Calculated properties

Mg3ZnO4 [Pm-3m] by r2SCAN+rVV10 => ΔEf -2.7 eV/atom
Lu3Au3Bi4 [I-43d] by r2SCAN with spin-orbit coupling => signed inversion gap at the r2SCAN level (positive if normal, negative if inverted) 0.36 eV